DFT results

According to DFT-r2SCAN, Br3Cl3Cs2Sn (R-3m, No. 166) (superlattice with a 2 + 2 repeat) has a density of 3.904 g/cm³, a mean distance to the nearest neighbour of 2.795 Å, a lattice constant a of 7.617 Å, a lattice constant c of 37.11 Å, a mean distance from Cl to its nearest neighbour of 2.464 Å and a mean distance from Br to its nearest neighbour of 2.618 Å.
According to MACE-MPA-0+D3(BJ) (machine-learned potential), a nanosheet of InS (indium monosulfide) (parallel bilayer, S-on-In stacking) has a binding energy of the two layers of 0.312 J/m².
At the SevenNet-0 (machine-learned potential) level, TiRuRhCo (Pmmm) shows a formation energy of -0.39 eV per atom.
According to DFT-PBEsol, ordered TaGe0.25Si1.75 (Imm2, No. 44) has a volume of 14.6 Å³ per atom.
According to PET-OMAD-S (machine-learned potential), Ba2AgAuBi2 (P-6m2) (1 + 1 superlattice) has a shear modulus (Hill average) of 23.23 GPa, a Young's modulus (Hill average) of 58.08 GPa, a highest zone-centre vibration of the computed cell of 132.1 cm⁻¹, a Poisson's ratio (Hill average) of 0.250, a longitudinal speed of sound in a polycrystal of 2.842 km/s and a transverse speed of sound in a polycrystal of 1.640 km/s.
At the DFT (LDA) level, CNNbTa (Pmm2, No. 25) (superlattice with a 1 + 1 repeat) shows a density of states within about 0.4 eV of the Fermi level of 0.508 states/eV per atom.
At the HSE06@PBE level, a nanosheet of ordered In0.5Ga0.5Se0.5Te0.5 (2L, θ = 180°, Se atop In) shows a theoretical smallest direct gap of 0.775 eV.
According to DFT-HSE06, a nanosheet of Bi2SeTe2 (bilayer, one layer rotated by 180°, Te directly above Te) has a theoretical smallest direct gap of 1.305 eV.
At the GFN1-xTB (tight binding) level, AlGa2P3 (P3m1, No. 156) shows a volume of 22.1 Å³ per atom.
According to rev-vdW-DF2, a sheet of CdBr2 (two layers, parallel, Br over Cd) has a binding energy of the two layers of 0.188 J/m².
At the DFT-PBE level, ordered Zr0.5Ti0.5NbSi2 (Pmmm, No. 47) (superlattice with a 1 + 1 repeat) shows a density of 5.620 g/cm³, a mean distance to the nearest neighbour of 2.613 Å, a lattice constant a of 3.662 Å, a lattice constant b of 4.660 Å, a lattice constant c of 7.572 Å and a mean distance from Ti to its 12 nearest neighbours of 2.840 Å.
According to DFT-r2SCAN, As2CdLaLi (Pmmm, No. 47) has a lattice constant a of 4.110 Å, a lattice constant b of 4.168 Å, a lattice constant c of 6.396 Å, a density of 6.184 g/cm³, a mean distance to the nearest neighbour of 2.829 Å and a mean distance from As to its 5 nearest neighbours of 2.761 Å.